DFT results

r2SCAN run on Pb2ZnSnSe2Te2 in P-1 finished: average distance d_avg from Zn to the 6 nearest atoms = 2.919 Å
HSE06 run on zinc cadmium tin oxide (ZnCd5SnO8) in Immm finished: average distance d_avg from Zn to the 6 nearest atoms = 2.254 Å
HSE06 run on magnesium zinc nickel oxide (MgZn2NiO4) in Cmmm finished: average distance d_avg from Zn to the 6 nearest atoms = 2.117 Å